Computed values

According to transition-state theory on rev-vdW-DF2//r2SCAN+rVV10, triisobutylaluminium adsorbed on a full inhibitor layer of butanethiol (bound by BuSH → C4H9S* + ½ H2; 6.1 per nm²) on bare W(110) (1.48 nm² cell, gas at 10 Pa) (remark: not checked against measurements; with estimated vibrations) has a base-10 logarithm of the equilibrium fractional coverage of the intact adsorbate at 250 °C, without reactions of -11.6. At the rev-vdW-DF2//r2SCAN+rVV10 level, the reaction Ir(acac)3 → IrC5H7O2* + C5H7O2* + C5H7O2* (in which further bonds part too; Ir(acac)3 = tris(acetylacetonato)iridium) on clean TiN(100) surface (1.78 nm² cell) (remark: r2SCAN+rVV10 missed its lab check on barriers; a structure isn't fully relaxed) shows an apparent activation energy relative to the separated reactants of -2.90 eV. At the HSE06-D3(BJ)//r2SCAN+rVV10 level, ZrCl4 adsorbed on a full inhibitor layer of (dimethylamino)trimethylsilane (bound by SiMe3(NMe2) + H* → SiC3H9* + C2H7N; 2.5 per nm²), less one molecule per cell, on amorphous HfO2 with 6.7×10¹⁴ OH/cm² (1.19 nm² cell) (remark: not checked against measurements; one patch of a glass that a learned potential made) shows an E_ads of the molecule (negative = bound) of -2.46 eV. According to transition-state theory on rev-vdW-DF2//r2SCAN+rVV10, the reaction [C6H6N]* + MoCl5 → Cl* + [C6H6N]MoCl4* at a full inhibitor layer of aniline (bound by aniline → C6H6N* + ½ H2; 3.9 per nm²) on clean copper (100) surface (1.01 nm² cell, gas at 10 Pa) (remark: not checked against measurements; from a constrained structure, not a true saddle; the adsorbed precursor is ionized, so this holds only at about one per cell; the top may be a constrained point on the way into the layer; with estimated vibrations) has an Arrhenius activation energy of the reaction from the adsorbed state at 400 °C of 1.86 eV and a base-10 logarithm of the unimolecular rate constant from the adsorbed state in s⁻¹ at 400 °C of -1.1. According to transition-state theory on optB88-vdW//r2SCAN+rVV10 (no better than guessing on published processes), the initial uptake of tris(acetylacetonato)ruthenium with no inhibitor on bare C54-TiSi2(001) versus amorphous Si3N4 with 4.3 NH2 and 4.3 NH per nm² (precursor at 10 Pa) (remark: r2SCAN+rVV10 missed its lab check on sticking probabilities; first steps on ideal surfaces, not a film's selectivity; one patch of a glass that a learned potential made; the slab has a lower form; this approach missed its lab check on selectivity; uptake on TiSi2(001) may be too high) has a log₁₀ of the uptake selectivity ratio, TiSi2(001) over Si3N4, at 150 °C of 10.5, a log₁₀ of the uptake selectivity ratio, TiSi2(001) over Si3N4, at 250 °C of 10 and a log₁₀ of the uptake selectivity ratio, TiSi2(001) over Si3N4, at 350 °C of 9.6. At the transition-state theory on optB88-vdW//r2SCAN+rVV10 level, the reaction C5H4N* + H2 → pyridine + H* at a full inhibitor layer of pyridine (bound by pyridine → C5H4N* + H*; 3.8 per nm²) on bare C54-TiSi2(001) (1.57 nm² cell, gas at 10 Pa) (remark: r2SCAN+rVV10 missed its lab check on layers' densities and losses; a higher saddle may lie on the way; may be too slow, as its settled product isn't used; other bonds change too; the slab has a lower form) shows an Arrhenius activation energy of the reaction from the adsorbed state at 250 °C of 1.35 eV, a base-10 logarithm of the unimolecular rate constant from the adsorbed state in s⁻¹ at 250 °C of 0.1, a common logarithm of the rate coefficient for the reverse process (per second) at 250 °C of 5.8 and a log10 of the reactive uptake coefficient at 250 °C of -16.6. According to rev-vdW-DF2//r2SCAN+rVV10, the reaction [C4H11O3Si]H* + MoCl5 → [C4H11O3Si]MoCl4* + HCl at a full inhibitor layer of butyltrihydroxysilane (bound by Si(nBu)(OH)3 → SiC4H11O3* + ½ H2; 5.2 per nm²) on clean molybdenum (110) surface (1.54 nm² cell) (remark: not checked against measurements; a product has no bond to the surface, and might desorb; the reference layer relaxed to a lower form) has an overall reaction energy, separated reactants to separated products of -0.18 eV. At the transition-state theory on HSE06-D3(BJ)//r2SCAN+rVV10 level, the reaction O-H* + GaCl3 → O-GaCl2* + HCl at a full inhibitor layer of (dimethylamino)trimethylsilane (bound by SiMe3(NMe2) + H* → SiC3H9* + C2H7N; 2.8 per nm²) on amorphous SiO2 with 4.1×10¹⁴ OH/cm² (1.45 nm² cell, gas at 10 Pa) (remark: not checked against measurements; includes a rearrangement of the surface; one patch of a glass that a learned potential made; the slab has a lower form; with estimated vibrations) shows a log10 of the site-normalised net rate (s⁻¹) at 150 °C, parallel reactions not considered of -3.6, a log10 of the site-normalised net rate (s⁻¹) at 250 °C, parallel reactions not considered of -3.1 and a log10 of the site-normalised net rate (s⁻¹) at 350 °C, parallel reactions not considered of -2.7. At the HSE06-D3(BJ)//r2SCAN+rVV10 level, the reaction Si-H* + SnCl4 → Si-SnCl3* + HCl on Si(100)-(2×1), with one H on each dimer atom (1.18 nm² cell) (remark: r2SCAN+rVV10 missed its lab check on barriers; an approximate top, which may be no true saddle) shows a reaction barrier from the adsorbed state of 1.19 eV and an apparent activation energy relative to the separated reactants of 0.62 eV. According to rev-vdW-DF2//r2SCAN+rVV10, the reaction HfCp(NMe2)3 → Hf(C5H5)(NMe2)2* + NMe2* (HfCp(NMe2)3 = (cyclopentadienyl)tris(dimethylamido)hafnium) at a full inhibitor layer of 1-octanethiol (bound by OctSH → C8H17S* + ½ H2; 5.7 per nm²), less one molecule per cell, on clean ruthenium (0001) surface (1.57 nm² cell) (remark: not checked against measurements; from a constrained structure, not a true saddle; the inhibitors move aside, over an unknown barrier; the reference layer relaxed to a lower form) has an apparent activation energy relative to the separated reactants of 5.55 eV, a reaction barrier from the adsorbed state of 6.08 eV and a change in transition-state energy on inhibition, inhibited minus uninhibited, most favourable site on each surface of 7.32 eV. At the rev-vdW-DF2//r2SCAN+rVV10 level, the reaction N-H* + Y(MeCp)3 → N-Y(MeCp)2* + MeCpH (Y(MeCp)3 = tris(methylcyclopentadienyl)yttrium) on amorphous Si3N4 with 4.3×10¹⁴ cm⁻² NH2 and 4.3×10¹⁴ cm⁻² NH (1.16 nm² cell) (remark: not checked against measurements; its edge-sharing tetrahedra may be unusually reactive; one patch of a glass that a learned potential made; the reference surface relaxed to a lower form; the slab has a lower form) shows a reaction energy to the adsorbed products, relative to the separated reactants of -0.70 eV, an overall reaction energy, separated reactants to separated products of 0.07 eV, an annealed-surface reaction energy, separated reactants to separated products of -0.02 eV and a desorption energy of the gaseous by-product of 0.77 eV. At the transition-state theory on rev-vdW-DF2//r2SCAN+rVV10 level, the reaction O-H* + Ru(cymene)(chd) → O-Ru(cymene)(chd·H)* (Ru(cymene)(chd) = (1,3-cyclohexadiene)(p-cymene)ruthenium) on wurtzite CoO(0001) with 5.7 bridging OH per nm² (a model of cobalt's native oxide) (1.40 nm² cell, gas at 10 Pa) (remark: this method missed its lab check on sticking probabilities; a lower path may exist; the product can fall back, so it assumes a further step that takes 1 s; this method nearly closes the oxide's gap) shows a log10 of the site-normalised net rate (s⁻¹) at 150 °C, parallel reactions not considered of -9.5, a log10 of the site-normalised net rate (s⁻¹) at 250 °C, parallel reactions not considered of -10.8, a log10 of the site-normalised net rate (s⁻¹) at 350 °C, parallel reactions not considered of -11.6 and a log10 of the site-normalised net rate (s⁻¹) at 450 °C, parallel reactions not considered of -12.2. According to transition-state theory on rev-vdW-DF2//r2SCAN+rVV10, the reaction Ta(NMe2)5 → Ta(NMe2)4* + NMe2* (Ta(NMe2)5 = pentakis(dimethylamido)tantalum) at a full inhibitor layer of acetic acid (bound by AcOH → C2H3O2* + ½ H2; 5.2 per nm²), less one molecule per cell, on uncovered cubic TaN(100) in a distorted form (1.54 nm² cell, gas at 10 Pa) (remark: not checked against measurements; a product has no bond to the surface, and might desorb; from a constrained structure, not a true saddle; its electronic state is in doubt; the ideal slab's distortion is peculiar to this cell; with estimated vibrations) has a common logarithm of the rate coefficient for the reverse process (per second) at 250 °C of -1.9. According to HSE06-D3(BJ)//r2SCAN+rVV10, the reaction Ru(cymene)(chd·H)* + H2 → RuH(cymene)(chd·H)* + H* (with that H on an atom that held the fragment) on O-Ru(cymene)(chd·H)*-decorated amorphous Ta2O5 (4.7 OH per nm²), made by O-H* + Ru(cymene)(chd) → O-Ru(cymene)(chd·H)* (1.27 nm² cell) (remark: not checked against measurements; a lower path may exist; one patch of a glass that a learned potential made; the slab has a lower form) has a reaction barrier from the adsorbed state of 1.02 eV and an apparent activation energy relative to the separated reactants of 0.87 eV. According to transition-state theory on ωB97M-V//r2SCAN+rVV10, Mo(CO)6 adsorbed on a full inhibitor layer of trimethoxy(phenyl)silane (bound by SiPh(OMe)3 + H* → SiC8H11O2* + CH4O; 1.8 per nm²) on amorphous Al2O3 with 7.2×10¹⁴ OH/cm² (1.11 nm² cell, gas at 10 Pa) (remark: not checked against measurements; one patch of a glass that a learned potential made; the slab has a lower form; with estimated vibrations) has a base-10 logarithm of the equilibrium fractional coverage of the intact adsorbate at 250 °C, without reactions of -6.4.